First-principles data

zinc-blende GaP, interstitial H neighboring a vacancy on the Ga sublattice, charge 0, spin 1, about C3v symmetry, nucleus: P with 4 Ga at 2.36 to 2.38 Å, 3.91 Å from the atom with the most spin, mean of 6 alike by HSE06 (remark: the isotropic part lacks core polarization) => ³¹P HFC A_xx (principal value of smallest magnitude) 4.74 MHz, ³¹P principal hyperfine coupling constant (intermediate in magnitude) 5.07 MHz, ³¹P HFC A_zz (principal value of largest magnitude) 30.5 MHz